compound  system  theory  remark  quadrupole coupling C_Q of ²H [MHz]  field-gradient asymmetry η
amorphous multicomponent oxide with In, Ga and Zn cations in a mole ratio of 2:3:1  H atom (of a hydroxyl; nearest O at 0.983 and 1.86 Å; its O has Ga at 1.88 Å (which has 4 O), In at 2.17 Å (5 O)) at an O vacancy holding two H (charge +2; as one H on metal and a hydroxyl; the missing O was bonded to 1 In and 2 Ga; nearest metals Ga at 1.9 Å, In at 1.9 Å, Ga at 3.1 Å, Ga at 3.2 Å and Ga at 3.6 Å)  r²SCAN  such values missed their lab check, which had only other elements; a learned potential made the glass; includes a lasting rearrangement of the glass  0.239  0.12
amorphous indium zinc oxide with an atomic In:Zn ratio of 1:2  H atom (of a hydroxyl; nearest O at 0.971 and 2.00 Å; its O has Zn at 2.01 Å (which has 5 O), In at 2.16 Å (6 O)) at interstitial H (charge -1; as a hydroxyl; nearest metals Zn at 2.2 Å, In at 2.5 Å, Zn at 2.5 Å, Zn at 2.6 Å and Zn at 2.7 Å)  r²SCAN  such values missed their lab check, which had only other elements; a learned potential made the glass; it may ionize in a larger cell; metals trap two of the electrons, and in HSE06 such forms are almost never as stable as charge +1; includes a lasting rearrangement of the glass  0.272  0.05
amorphous Ga-Zn oxide (Ga:Zn = 1:2)  H atom (of a hydroxyl; nearest O at 0.974 and 1.77 Å; its O has Zn at 1.94 Å (which has 4 O), Zn at 2.11 Å (4 O)) at interstitial H (charge -1; as a hydroxyl; nearest metals Zn at 2.4 Å, Ga at 2.6 Å, Zn at 2.6 Å, Ga at 2.6 Å and Zn at 3.0 Å)  LAK on r2SCAN geometries  such values missed their lab check, which had only other elements; a learned potential made the glass; metals trap two of the electrons, and in HSE06 such forms are almost never as stable as charge +1  0.259  0.05
amorphous gallium zinc oxide with an atomic Ga:Zn ratio of 2:1  H atom (neighbours Ga at 1.65 Å (which has 3 O), Ga at 1.90 Å (4 O); nearest O at 2.45 and 2.47 Å) at an O vacancy holding one H (charge -1; as H on metal; the missing O was bonded to 2 Ga and 2 Zn; nearest metals Ga at 1.6 Å, Ga at 2.1 Å, Zn at 2.4 Å, Zn at 3.3 Å and Zn at 3.4 Å)  r²SCAN  such values missed their lab check, which had only other elements; a learned potential made the glass; metals trap two of the electrons; includes a lasting rearrangement of the glass  0.062  0.27
amorphous indium zinc oxide with an atomic In:Zn ratio of 1:1  H atom (of a hydroxyl; nearest O at 1.007 and 1.62 Å; its O has In at 2.12 Å (which has 6 O), In at 2.18 Å (6 O)) at interstitial H (charge -1; as a hydroxyl; nearest metals In at 2.5 Å, In at 2.7 Å, In at 2.8 Å, In at 2.8 Å and In at 3.1 Å)  HSE06 on r2SCAN geometries  such values missed their lab check, which had only other elements; a learned potential made the glass; it may ionize in a larger cell; metals trap two of the electrons, and in HSE06 such forms are almost never as stable as charge +1  0.178  0.09
amorphous indium gallium oxide with an atomic In:Ga ratio of 2:1  H atom (of a hydroxyl; nearest O at 0.987 and 1.86 Å; its O has Ga at 1.90 Å (which has 5 O), In at 2.08 Å (5 O)) at interstitial H (charge +1; as a hydroxyl; nearest metals Ga at 2.5 Å, In at 2.7 Å, In at 2.8 Å, Ga at 3.1 Å and In at 3.1 Å)  HSE06 on r2SCAN geometries  such values missed their lab check, which had only other elements; a learned potential made the glass; includes a lasting rearrangement of the glass  0.229  0.09
amorphous indium zinc oxide with an atomic In:Zn ratio of 1:3  H atom (neighbours Zn at 1.75 Å (which has 3 O), In at 1.87 Å (3 O); nearest O at 2.41 and 2.55 Å) at an O vacancy holding two H (charge 0; as two H on metals; the missing O was bonded to 3 In and 1 Zn; nearest metals In at 1.7 Å, Zn at 2.3 Å, In at 2.4 Å, In at 2.7 Å and In at 3.6 Å)  LAK on r2SCAN geometries  such values missed their lab check, which had only other elements; a learned potential made the glass  0.060  0.30
amorphous In-Ga-Zn oxide (In:Ga:Zn = 3:1:1)  H atom (neighbours Zn at 1.60 Å (which has 4 O), Zn at 1.68 Å (2 O); nearest O at 2.60 and 2.82 Å) at an O vacancy holding one H (charge -1; as H on metal; the missing O was bonded to 2 In and 2 Zn; nearest metals Zn at 1.7 Å, Zn at 1.9 Å, In at 2.4 Å, Zn at 2.5 Å and Ga at 3.2 Å)  LAK on r2SCAN geometries  such values missed their lab check, which had only other elements; a learned potential made the glass; it may ionize in a larger cell; metals trap two of the electrons, and in HSE06 such forms are almost never as stable as charge +1; includes a lasting rearrangement of the glass  0.103  0.06
amorphous indium gallium oxide with an atomic In:Ga ratio of 1:5  H atom (neighbours Ga at 1.62 Å (which has 3 O), In at 2.02 Å (4 O); nearest O at 2.61 and 2.65 Å) at interstitial H (charge -1; as H on metal; nearest metals Ga at 1.6 Å, In at 2.0 Å, In at 3.3 Å, Ga at 3.4 Å and Ga at 3.5 Å)  LAK on r2SCAN geometries  such values missed their lab check, which had only other elements; a learned potential made the glass; usually not the lowest form at this charge  0.075  0.29
amorphous Ga-Zn oxide (Ga:Zn = 1:5)  H atom (neighbours Zn at 1.61 Å (which has 3 O), Zn at 1.76 Å (4 O); nearest O at 2.60 and 2.71 Å) at interstitial H (charge -1; as H on metal; nearest metals Zn at 1.6 Å, Zn at 1.8 Å, Zn at 3.1 Å, Zn at 3.2 Å and Ga at 3.3 Å)  HSE06 on r2SCAN geometries  such values missed their lab check, which had only other elements; a learned potential made the glass; usually not the lowest form at this charge  0.093  0.02
amorphous indium gallium oxide with an atomic In:Ga ratio of 1:2  H atom (neighbours Ga at 1.69 Å (which has 4 O), In at 1.91 Å (5 O); nearest O at 2.41 and 2.56 Å) at interstitial H (charge -1; as H on metal; nearest metals Ga at 1.7 Å, In at 1.9 Å, Ga at 3.1 Å, Ga at 3.2 Å and In at 3.2 Å)  LAK on r2SCAN geometries  such values missed their lab check, which had only other elements; a learned potential made the glass; usually not the lowest form at this charge; includes a lasting rearrangement of the glass  0.081  0.14
amorphous multicomponent oxide with In, Ga and Zn cations in a mole ratio of 5:1:6  H atom (of a hydroxyl; nearest O at 0.979 and 1.81 Å; its O has Zn at 1.94 Å (which has 4 O), In at 2.13 Å (3 O)) at interstitial H (charge -1; as a hydroxyl; nearest metals Zn at 2.6 Å, In at 2.7 Å, Ga at 2.8 Å, Zn at 2.8 Å and In at 2.8 Å)  r²SCAN  such values missed their lab check, which had only other elements; a learned potential made the glass; it may ionize in a larger cell; metals trap two of the electrons, and in HSE06 such forms are almost never as stable as charge +1  0.248  0.09
InGaZnO4 (amorphous)  H atom (neighbours Ga at 1.69 Å (which has 4 O), In at 1.98 Å (4 O); nearest O at 2.40 and 2.48 Å) at an O vacancy holding one H (charge -1; as H on metal; the missing O was bonded to 1 In, 1 Ga and 1 Zn; nearest metals Ga at 1.7 Å, Zn at 1.7 Å, In at 2.4 Å, Ga at 2.6 Å and In at 2.9 Å)  HSE06 on r2SCAN geometries  such values missed their lab check, which had only other elements; a learned potential made the glass; it may ionize in a larger cell; metals trap two of the electrons, and in HSE06 such forms are almost never as stable as charge +1  0.075  0.16
amorphous multicomponent oxide with In, Ga and Zn cations in a mole ratio of 1:3:6  H atom (of a hydroxyl; nearest O at 0.993 and 1.68 Å; its O has Zn at 1.96 Å (which has 4 O), In at 2.03 Å (4 O)) at interstitial H (charge +1; as a hydroxyl; nearest metals Zn at 2.5 Å, Ga at 2.7 Å, In at 2.8 Å, Zn at 3.0 Å and Zn at 3.1 Å)  LAK on r2SCAN geometries  such values missed their lab check, which had only other elements; a learned potential made the glass  0.208  0.12
amorphous In-Ga-Zn oxide (In:Ga:Zn = 10:1:1)  H atom (neighbours In at 1.82 Å (which has 5 O), In at 1.99 Å (4 O); nearest O at 2.60 and 2.66 Å) at an O vacancy with one H 2.6 Å away (charge -1; as H on metal; the missing O was bonded to 3 In; the metals nearest to the vacant site are In at 1.9 Å, In at 2.2 Å, In at 2.3 Å, In at 2.9 Å and Zn at 3.2 Å)  LAK on r2SCAN geometries  such values missed their lab check, which had only other elements; a learned potential made the glass; it may ionize in a larger cell; metals trap two of the electrons, and in HSE06 such forms are almost never as stable as charge +1  0.064  0.23
amorphous indium zinc oxide with an atomic In:Zn ratio of 5:1  H atom (of a hydroxyl; nearest O at 0.979 and 2.71 Å; its O has In at 2.18 Å (which has 4 O), In at 2.32 Å (6 O), In at 2.32 Å (6 O)) at interstitial H (charge -1; as a hydroxyl; nearest metals In at 2.4 Å, In at 2.7 Å, In at 2.8 Å, In at 2.8 Å and Zn at 3.2 Å)  r²SCAN  such values missed their lab check, which had only other elements; a learned potential made the glass; it may ionize in a larger cell; metals trap two of the electrons, and in HSE06 such forms are almost never as stable as charge +1; includes a lasting rearrangement of the glass  0.264  0.02
amorphous indium zinc oxide with an atomic In:Zn ratio of 1:5  H atom (neighbours Zn at 1.61 Å (which has 3 O), Zn at 1.68 Å (3 O), Zn at 2.13 Å (5 O); nearest O at 2.50 and 2.54 Å) at an O vacancy with one H 4.0 Å away (charge -1; as H on metal; the missing O was bonded to 4 Zn; the metals nearest to the vacant site are In at 1.9 Å, Zn at 2.0 Å, Zn at 2.0 Å, Zn at 2.0 Å and In at 3.2 Å)  HSE06 on r2SCAN geometries  such values missed their lab check, which had only other elements; a learned potential made the glass; it may ionize in a larger cell; metals trap two of the electrons, and in HSE06 such forms are almost never as stable as charge +1  0.091  0.28
amorphous multicomponent oxide with In, Ga and Zn cations in a mole ratio of 1:1:2  H atom (neighbours Ga at 1.61 Å (which has 3 O), Zn at 1.87 Å (3 O); nearest O at 2.77 and 2.78 Å) at an O vacancy holding two H (charge 0; as two H on metals; the missing O was bonded to 1 Ga and 2 Zn; nearest metals Ga at 1.9 Å, Zn at 1.9 Å, Zn at 2.1 Å, Zn at 3.1 Å and Ga at 3.3 Å)  r²SCAN  such values missed their lab check, which had only other elements; a learned potential made the glass  0.075  0.14
amorphous gallium zinc oxide with an atomic Ga:Zn ratio of 1:1  H atom (of a hydroxyl; nearest O at 0.986 and 1.61 Å; its O has Zn at 1.88 Å (which has 4 O), Zn at 1.98 Å (4 O)) at interstitial H (charge -1; as a hydroxyl; nearest metals Zn at 2.2 Å, Zn at 2.4 Å, Ga at 2.5 Å, Ga at 3.0 Å and Ga at 3.0 Å)  HSE06 on r2SCAN geometries  such values missed their lab check, which had only other elements; a learned potential made the glass; metals trap two of the electrons; includes a lasting rearrangement of the glass  0.220  0.09
amorphous gallium zinc oxide with an atomic Ga:Zn ratio of 5:1  H atom (neighbours Ga at 1.62 Å (which has 3 O), Ga at 1.79 Å (4 O); nearest O at 2.54 and 2.55 Å) at an O vacancy holding one H (charge -1; as H on metal; the missing O was bonded to 3 Ga; nearest metals Ga at 1.8 Å, Ga at 1.8 Å, Ga at 2.5 Å, Ga at 3.4 Å and Ga at 3.7 Å)  LAK on r2SCAN geometries  such values missed their lab check, which had only other elements; a learned potential made the glass; metals trap two of the electrons  0.086  0.15
amorphous multicomponent oxide with In, Ga and Zn cations in a mole ratio of 3:1:2  H atom (neighbours In at 1.79 Å (which has 4 O), In at 2.10 Å (5 O); nearest O at 2.51 and 2.58 Å) at an O vacancy holding two H (charge 0; as two H on metals; the missing O was bonded to 4 In; nearest metals In at 2.1 Å, In at 2.2 Å, In at 2.5 Å, In at 2.5 Å and Ga at 3.6 Å)  r²SCAN  such values missed their lab check, which had only other elements; a learned potential made the glass  0.054  0.28
In2O3 (amorphous)  H atom (of a hydroxyl; nearest O at 0.988 and 1.83 Å; its O has In at 2.12 Å (which has 5 O), In at 2.19 Å (6 O)) at interstitial H (charge +1; as a hydroxyl; nearest metals In at 2.5 Å, In at 2.6 Å, In at 2.7 Å, In at 2.8 Å and In at 3.0 Å)  r²SCAN  such values missed their lab check, which had only other elements; a learned potential made the glass  0.224  0.04
amorphous multicomponent oxide with In, Ga and Zn cations in a mole ratio of 1:1:4  H atom (neighbours In at 1.85 Å (which has 5 O), Zn at 1.87 Å (3 O); nearest O at 2.56 and 2.57 Å) at an O vacancy holding one H (charge -1; as H on metal; the missing O was bonded to 1 In and 2 Zn; nearest metals Zn at 1.6 Å, Zn at 1.8 Å, In at 1.8 Å, Zn at 2.8 Å and In at 2.9 Å)  HSE06 on r2SCAN geometries  such values missed their lab check, which had only other elements; a learned potential made the glass; metals trap two of the electrons, and in HSE06 such forms are almost never as stable as charge +1  0.037  0.67
amorphous multicomponent oxide with In, Ga and Zn cations in a mole ratio of 5:1:3  H atom (neighbours Zn at 1.66 Å (which has 3 O), Zn at 1.73 Å (3 O); nearest O at 2.51 and 2.57 Å; H at 2.29 Å) at an O vacancy holding two H (charge 0; as two H on metals; the missing O was bonded to 2 In and 2 Zn; nearest metals In at 2.1 Å, Zn at 2.3 Å, In at 2.4 Å, Zn at 2.6 Å and Zn at 3.7 Å)  LAK on r2SCAN geometries  such values missed their lab check, which had only other elements; a learned potential made the glass; the sign means little, as η is near 1  0.044  0.96
amorphous indium gallium oxide with an atomic In:Ga ratio of 1:1  H atom (neighbours In at 1.75 Å (which has 4 O), In at 1.93 Å (5 O); nearest O at 2.33 and 2.71 Å) at an O vacancy with one H 3.4 Å away (charge -1; as H on metal; the missing O was bonded to 3 In and 1 Ga; the metals nearest to the vacant site are In at 1.5 Å, In at 2.0 Å, Ga at 2.2 Å, In at 3.3 Å and Ga at 3.6 Å)  HSE06 on r2SCAN geometries  such values missed their lab check, which had only other elements; a learned potential made the glass; metals trap two of the electrons, and in HSE06 such forms are almost never as stable as charge +1  0.086  0.08
amorphous indium gallium oxide with an atomic In:Ga ratio of 3:1  H atom (of a hydroxyl; nearest O at 0.972 and 2.11 Å; its O has In at 2.25 Å (which has 6 O), In at 2.25 Å (6 O), In at 2.63 Å (6 O)) at interstitial H (charge +1; as a hydroxyl; nearest metals Ga at 2.5 Å, In at 2.5 Å, In at 2.6 Å, In at 2.6 Å and In at 3.1 Å)  r²SCAN  such values missed their lab check, which had only other elements; a learned potential made the glass  0.274  0.05
amorphous multicomponent oxide with In, Ga and Zn cations in a mole ratio of 1:4:1  H atom (neighbours Zn at 1.64 Å (which has 4 O), Zn at 1.78 Å (4 O); nearest O at 2.44 and 2.48 Å) at an O vacancy holding one H (charge -1; as H on metal; the missing O was bonded to 3 Ga and 1 Zn; nearest metals Ga at 1.5 Å, Ga at 1.8 Å, Zn at 2.2 Å, Ga at 2.4 Å and Zn at 3.4 Å)  r²SCAN  such values missed their lab check, which had only other elements; a learned potential made the glass; it may ionize in a larger cell; metals trap two of the electrons, and in HSE06 such forms are almost never as stable as charge +1  0.047  0.69